Calculated properties

r2SCAN ΔSCF on r2SCAN+rVV10 geometries gives a surface O atom (bonded to H and Ti, and to Ga of the adsorbate; donating an H bond to O; 0.1 Å below the adsorbate-free surface's top heavy atom) beside the adsorbed product of the step O-H* + GaMe3 → O-GaMe2* + CH4 on hydroxylated anatase TiO₂(001) at a terminal OH coverage of 4.7 nm⁻² (coverage 0.78 per nm²) (remark: its lab check passed, but had no case like this; the real surface's full reconstruction is left out; the product may have lower forms) a core-level O 1s binding energy (from the vacuum level of the adsorbate-free surface, calibrated to one measured line) of 536.78 eV, a core-level O 1s binding-energy shift (relative to the substrate's own line) of 1.13 eV, an initial-state part of the O 1s shift (relative to the substrate's own line) of 0.15 eV and a final-state (screening) part of the O 1s shift (relative to the substrate's own line) of 0.98 eV.

HSE06 ΔSCF on r2SCAN+rVV10 geometries predicts that a surface O atom (bonded to H and Ga, and to Ga of the adsorbate; donating an H bond to O; 0.5 Å below the adsorbate-free surface's top heavy atom; one of 2 alike) beside the adsorbed product of the step O-H* + O-GaEt2* → (O)2GaEt* + C2H6 (earlier: GaEt3 binds at O-H and loses Et as C2H6) on hydroxylated β-Ga2O3(010), with 5.8 terminal OH and 5.8 bridging OH per nm² (coverage 0.73 per nm²) (remark: its lab check passed, but had no case like this; the product may have lower forms) has a core-level O 1s binding energy (from the vacuum level of the adsorbate-free surface, calibrated to one measured line) of 536.37 eV and a core-level O 1s binding-energy shift (relative to the substrate's own line) of 0.62 eV.

r2SCAN ΔSCF on r2SCAN+rVV10 geometries predicts that a surface O atom (bonded to 2 Hf, and to Ta of the adsorbate; 0.2 Å above the adsorbate-free surface's top heavy atom; one of 2 alike) beside reacted TaCl5 (split into Cl4Ta (on Hf and O) and Cl (on Hf)) on bare (001) surface of monoclinic HfO₂ (coverage 0.95 per nm²) (remark: its lab check passed, but had no case like this; the surface is metastable, as it has a lower form; other products may be lower) has a core-level O 1s binding energy (from the vacuum level of the adsorbate-free surface, calibrated to one measured line) of 536.01 eV, a core-level O 1s binding-energy shift (relative to the substrate's own line) of -0.04 eV, an initial-state part of the O 1s shift (relative to the substrate's own line) of 0.06 eV and a final-state (screening) part of the O 1s shift (relative to the substrate's own line) of -0.10 eV.

HSE06 ΔSCF on r2SCAN+rVV10 geometries predicts that a surface O atom (bonded to H and Zn, and to Al of the adsorbate; donating an H bond to O; 0.7 Å above the adsorbate-free surface's top heavy atom) beside reacted AlMe3 (split into C2H6Al (on O) and CH3 (on Zn)) on (0001) face of wurtzite-structure ZnO after hydroxylation, carrying 5.6 OH bridges per nm² (coverage 0.92 per nm²) (remark: its lab check passed, but had no case like this; the slab has an unscreened polarization field; the slab's own field lowers the top's lines by roughly 0.2 eV against the substrate's; other products may be lower) has a core-level O 1s binding energy (from the vacuum level of the adsorbate-free surface, calibrated to one measured line) of 534.41 eV and a core-level O 1s binding-energy shift (relative to the substrate's own line) of 1.30 eV.

r2SCAN ΔSCF on r2SCAN+rVV10 geometries gives an O atom (in C4H10AlO3; bonded to 2 O) of the adsorbed product of the step O-AlEt2* + O3 → O-AlEt(OOOEt)* (earlier: AlEt3 monomer binds at O-H and loses Et as C2H6) on (101) surface of α-cristobalite SiO₂ with a single-silanol density of 4.9 nm⁻² (coverage 0.61 per nm²) (remark: its lab check passed, but had no case like this; the product may have lower forms; less sure, as electrons probably drifted into a level that the hole pulls down) a core-level O 1s binding energy (from the vacuum level of the adsorbate-free surface, calibrated to one measured line) of 539.93 eV, a core-level O 1s binding-energy shift (relative to the substrate's own line) of 1.96 eV and a final-state (screening) part of the O 1s shift (relative to the substrate's own line) of -0.45 eV.

r2SCAN ΔSCF on r2SCAN+rVV10 geometries gives an O atom (in C6H5CoO; bonded to C) of the adsorbed product of the step CoCp(CO)2 → Co(C5H5)(CO)* + CO* on pristine copper (110) substrate (coverage 0.93 per nm²) (remark: its lab check passed, but had no case like this; the product may have lower forms) a core-level O 1s binding energy (from the Fermi level, calibrated to one measured line) of 531.20 eV.

r2SCAN ΔSCF on r2SCAN+rVV10 geometries gives a surface O atom (bonded to H and Al, and to Zr of the adsorbate; 0.2 Å above the adsorbate-free surface's top heavy atom) beside reacted Zr(NMe2)4 (turned into C8H25N4Zr (with H from the slab, on O)) on amorphous Al₂O₃ bearing 7.2 OH groups per square nanometer (coverage 0.45 per nm²) (remark: its lab check passed, but had no case like this; one small patch, and a learned potential made the glass; the surface is metastable, as it has a lower form; other products may be lower) a core-level O 1s binding energy (from the vacuum level of the adsorbate-free surface, calibrated to one measured line) of 537.09 eV, a core-level O 1s binding-energy shift (relative to the substrate's own line) of 1.06 eV, an initial-state part of the O 1s shift (relative to the substrate's own line) of 0.44 eV and a final-state (screening) part of the O 1s shift (relative to the substrate's own line) of 0.62 eV.

r2SCAN ΔSCF on r2SCAN+rVV10 geometries predicts that a surface O atom (bonded to 5 Mg, and to Cl of the adsorbate; 0.2 Å above the adsorbate-free surface's top heavy atom) beside intact adsorbed ClF3 on bare MgO (100) substrate (coverage 0.71 per nm²) (remark: its lab check passed, but had no case like this; at best metastable, as a reacted form is lower; less sure, as electrons probably drifted into a level that the hole pulls down) has a core-level O 1s binding energy (from the vacuum level of the adsorbate-free surface, calibrated to one measured line) of 535.15 eV, a core-level O 1s binding-energy shift (relative to the substrate's own line) of 1.28 eV and a final-state (screening) part of the O 1s shift (relative to the substrate's own line) of -0.69 eV.

HSE06 ΔSCF on r2SCAN+rVV10 geometries predicts that a surface O atom (bonded to Ga and In, and to Ta of the adsorbate; 0.4 Å below the adsorbate-free surface's top heavy atom) beside the adsorbed product of the step O-Ta(NMe2)4* + H2O → O-Ta(NMe2)3(OH)* + HNMe2 (earlier: Ta(NMe2)5 binds at O-H and loses NMe2 as HNMe2) on amorphous InGaZnO₄ bearing 6.9 OH groups per square nanometer (coverage 0.86 per nm²) (remark: its lab check passed, but had no case like this; one small patch, and a learned potential made the glass; the surface is metastable, as it has a lower form; the product may have lower forms) has a core-level O 1s binding energy (from the vacuum level of the adsorbate-free surface, calibrated to one measured line) of 534.84 eV and a core-level O 1s binding-energy shift (relative to the substrate's own line) of 0.31 eV.

HSE06 ΔSCF on r2SCAN+rVV10 geometries predicts that a surface O atom (bonded to H and 2 La, and to Al of the adsorbate; 0.2 Å above the adsorbate-free surface's top heavy atom) beside the adsorbed product of the step O-AlMeCl* + H2O → O-AlCl(OH)* + CH4 (earlier: AlMe2Cl monomer binds at O-H and loses Me as CH4) on hexagonal La₂O₃(0001) hydroxylated to 10.0 OH groups/nm² (coverage 0.83 per nm²) (remark: its lab check passed, but had no case like this; one of several forms of this termination; the surface is metastable, as it has a lower form; the product may have lower forms; a little less sure, as it converged slowly) has a core-level O 1s binding energy (from the vacuum level of the adsorbate-free surface, calibrated to one measured line) of 535.71 eV.

HSE06 ΔSCF on r2SCAN+rVV10 geometries predicts that an O atom (bonded to 2 Si of the surface; one of 2 alike) of reacted RuO4 (split into HORu (with H from the slab, on C) and 3 × O (on Si)) on (111)-oriented silicon with its outermost atoms capped 1:1 by CH₃ (coverage 0.87 per nm²) (remark: its lab check passed, but had no case like this; other products may be lower) has a core-level O 1s binding energy (from the vacuum level of the adsorbate-free surface, calibrated to one measured line) of 534.90 eV.